crystal; space group; functional; result
Fe2 Pd1 Pt1; Cmmm, orthorhombic; PET-OMat-S (machine-learned potential); volume 13 Å³/atom
Si6 Ta1 V2; C222, orthorhombic; MS-PBEl; energy of formation -0.4 eV/atom
Ti3RuAl2N2; P3m1; r²SCAN; calculated band gap 0.0 eV
Cl2 Ge1 Y2; C2/m, monoclinic; r²SCAN+D3(BJ)-ATM; volume 26 Å³/atom